Computed values

crystal & theory & remark & result \\
\hline
reaction of adsorbed cyclo[CCHCHCHCHCH] with adsorbed O to adsorbed cyclo[CCCHCHCHCH] and OH on Mo(110) & harmonic transition-state theory on r2SCAN+rVV10//rev-vdW-DF2 & the same calculation in rev-vdW-DF2 missed its lab check on barriers & log10 of the forward rate constant in s⁻¹ (200 °C, per site at unit coverages) -3.2; log10 of the forward rate constant in s⁻¹ (300 °C, per site at unit coverages) -0.2; log10 of the forward rate constant in s⁻¹ (400 °C, per site at unit coverages) 1.9; log10 of the backward rate constant in s⁻¹ (300 °C, per site at unit coverages) 5.9 \\
F-transfer step from adsorbed CFC(O)O to the Ru(0001) surface, CFC(O)O* → CC(O)O* + F* & harmonic transition-state theory on RPBE//rev-vdW-DF2 & - & log10 of the forward rate constant in s⁻¹ (200 °C) 9.7; log10 of the forward rate constant in s⁻¹ (300 °C) 10.3; log10 of the forward rate constant in s⁻¹ (400 °C) 10.7; log10 of the backward rate constant in s⁻¹ (300 °C, per site at unit coverages) 1.6 \\